With PBEsol, we obtain for a sheet of In2GaSb3Te9 (remark: doubtful) an ionization energy of 4.76 eV.